DFT-LDA gives CoPt2Pd2 in I4/mmm, no. 139 a D(E) averaged from about 0.2 eV below to about 0.2 eV above E_F of 1.302 states/eV per atom, a near-E_F spin polarization of -15.33 % and a largest single-site spin moment (m_max) of 1.990 μ_B.

vdW-DF-C09 predicts that Cd2Pb4I11Br in Pm, no. 6 has an effective mass of electrons of 0.68 m_e.